Simulation summary

PBE gives trigonal MgCuNF (P3m1) (remark: without LO-TO splitting) a highest optical phonon frequency at Γ of 658 cm⁻¹.

MACE-MPA-0 (machine-learned potential) gives rhombohedral NdLa (R3̄m) (remark: without LO-TO splitting) a highest optical phonon frequency at Γ of 75 cm⁻¹.